Simulation summary

Formula & Symmetry & Case & Method & Remark & Result \\
\hline
Ni2GeO4 & Fd-3m & Ta substituting for Ge, 1 in 4 & r2SCAN+rVV10 & - & total spin moment m$_{s}$ of the cell 15.04 μ_B; maximum site-projected spin moment 1.628 μ_B \\
Pb8Se5Te3 & P2/m & Li substituting for Pb (site 3 of 4), 1 in 16 & DFT-PBEsol & - & lattice parameter a 7.548 angstrom; cell parameter along the b axis 4.361 angstrom; c 14.56 angstrom; average distance from the dopant site to its 6 nearest neighbors 2.989 angstrom; relative change in volume per atom -2.312 % \\
Pb$_{2}$SnSTe$_{2}$ (11$\bar{2}$0) & P3m1 & t$_{film}$ = 4.4 Å & MS1 & - & ionization potential 4.84 eV \\
Sr$_{2}$ScTaO$_{6}$ & C2/m & Re$_{\mathrm{Ta}}$ center, 1 out of 4 & DFT-r2SCAN & doubtful: two programs disagree under PBEsol & maximum site-projected spin moment 1.039 μ_B \\